{"formula": "Mg2Pb2Zn3S7", "sg": "No. 8", "case": "on the lattice of Mg2Cd2Zn3S7", "xc": "GW (G₀W₀@r2SCAN)", "computed band gap [eV]": 2.90}
{"formula": "MnFeRhGe", "sg": "No. 216", "xc": "WC", "computed band gap [eV]": 0.00}
{"formula": "Ba3Tb2O5Cl2", "sg": "No. 139", "case": "+2.4% biaxial strain in the (110) plane", "xc": "HSEsol", "remark": "doubtful: the k-points may have missed a band edge, or a crossing of bands", "computed band gap [eV]": 3.45}
{"formula": "Cu3SbS4", "sg": "Amm2", "case": "Ima2 order", "xc": "HSE06 hybrid DFT", "remark": "doubtful: a label or description may not fit the structure that was computed", "computed band gap [eV]": 0.00, "expt.": "Cu3SbS4 (famatinite, I-42m): band gap 0.74 eV (298 K)"}
{"formula": "Hf3Ga2", "sg": "No. 127", "case": "+2% biaxial strain in the (001) plane", "xc": "HISS", "computed band gap [eV]": 0.00}
{"formula": "Mo4GeC2As", "sg": "P-6m2", "xc": "r2SCAN meta-GGA", "computed band gap [eV]": 0.00}
{"formula": "LaZnGa", "sg": "No. 74", "xc": "HISS+SOC", "computed band gap [eV]": 0.00}
{"formula": "MgSc2HfO", "sg": "No. 123", "xc": "DFT-LDA", "computed band gap [eV]": 0.00}